compound, system, theory, remark, apparent activation energy relative to the separated reactants [eV], transition-state energy relative to the adsorbed state [eV]
amorphous SiO2 with 4.1 OH per nm², "reaction [C6H4N3]* + HfCp(NMe2)3 → NMe2* + [C6H4N3]Hf(C5H5)(NMe2)2 (HfCp(NMe2)3 = (cyclopentadienyl)tris(dimethylamido)hafnium) at a full inhibitor layer of benzotriazole (bound by benzotriazole + OH* → C6H4N3* + H2O; 2.1 per nm²), less one molecule per cell,, 1.45 nm² cell", rev-vdW-DF2//r2SCAN+rVV10, not checked against measurements; an unconfirmed saddle; one patch of a glass that a learned potential made; the reference layer relaxed to a lower form; the slab has a lower form, -0.04, 0.83